First-principles data

At the r2SCAN level, AgMg2WO6 (P1, triclinic) shows an Ag-projected spin moment magnitude from a calculation with spin-orbit coupling of 0.40 Bohr magnetons and a total spin moment M_spin with spin–orbit coupling (SOC) of 0.99 μB per formula unit.
At the r²SCAN+U level, Ac2MnScO6 (P4/mmm, tetragonal) shows a Mn-projected spin moment magnitude from a calculation with spin-orbit coupling of 3.39 Bohr magnetons and a total spin moment M_spin with spin–orbit coupling (SOC) of 4.00 μB per formula unit.